DFT results

* CoIrGa6 (space group Pmn21): PBEsol mean Co–neighbor distance (8 nearest neighbors) 2.408 Å
* MnFe2Co (space group Imma): PBEsol mean Co–neighbor distance (8 nearest neighbors) 2.427 Å